DFT results

- reaction Ru(C6H6)(chd)* + O* → Ru(C6H6)* + cyclo[CH(O)CH2CH2CHCHCH]* on Ru(10-15), chd: 1,3-cyclohexadiene: r2SCAN+rVV10//rev-vdW-DF2 (remark: the same calculation in rev-vdW-DF2 missed its lab check; only an estimate, as no saddle converged) activation barrier from the separately adsorbed reactants 2.18 eV